DFT results

Task: estimate the PBE result for TiPtTe4 in P2/m (at 2 GPa).
Answer: net magnetic moment 0.00 μB/atom